| Compound | Space group | System | Method | Result |
|---|---|---|---|---|
| Cl6Cs2Sb | I41/amd | - | HSEsol | volume 31.7 Å³ per atom |
| N2O6Ti | P-1 | - | r2SCAN+U+rVV10 | energy of formation -1.14 eV per atom |
| AsRb3S3Te | Pnma | - | DFT-r2SCAN | density 3.23 g/cm³; energy above competing phases 58 meV/atom; cohesive energy 2.97 eV/atom |
| Bi2Fe3O7 | P21 | (1 0 1) face | r2SCAN+rVV10 | ionization potential 4.31 eV |